Calculated properties

| Compound | Symmetry | System | Functional | Remark | Result |
|---|---|---|---|---|---|
| monoclinic HfO2 | P21/c | Ta on Hf's site, net spin 0 μB at charge +1 and 1 μB at charge 0 | r2SCAN | the host also self-traps holes; such energies were too low in their lab check | vertical emission energy for radiative capture of a hole by the defect in charge state 0 3.06 eV |
| a-InGaZnO4 (cooling rate 270 K/ps) | - | O atom (bonded to 1 In, 1 Ga and 2 Zn; to 1 Ga and 2 Zn without the defect; 3.12 Å from the defect) at interstitial H (charge -1; as a hydroxyl; nearest metals Ga at 2.4 Å, In at 2.6 Å, In at 2.6 Å, Zn at 3.0 Å and Ga at 3.2 Å) | LAK on r2SCAN geometries | such values missed their lab check; a learned potential made the glass; it may ionize in a larger cell; metals trap two of the electrons, and in HSE06 such forms are almost never as stable as charge +1; includes a lasting rearrangement of the glass | ¹⁷O quadrupolar coupling constant C_Q -3.45 MHz |